Simulation summary

near-interfacial V_O defect with one S atom added, a-Al2O3 on a-InGa3Zn2O8 (distance from interface 1 into the amorphous InGa3Zn2O8: 0.3 Å) was studied in TASK (remark: one site in one model; the glass itself may hold the carrier; the passivant doesn't stay bonded at the defect; includes a wider rearrangement of the stack; an unsure charge correction; its depth differs with its charge; the same calculation in HSE06 missed its lab check), where its (+6/0) charge transition level above the VBM of amorphous InGa3Zn2O8 equals 0.90 eV.
Within HISS, O interstitial near the amorphous HfO2/amorphous InGa3Zn2O8 interface (site in a-HfO2 at 0.7 Å from interface no. 1, bound to 1 O in the +2 state and to 2 Hf plus 2 Zn in the -2 state) (remark: one site in one model; a metastable level in HSE06; includes a wider rearrangement of the stack; not converged with the cell's size; the same calculation in HSE06 missed its lab check) is found to have a (0/-1) charge transition level above the VBM of amorphous InGa3Zn2O8 of 2.90 eV.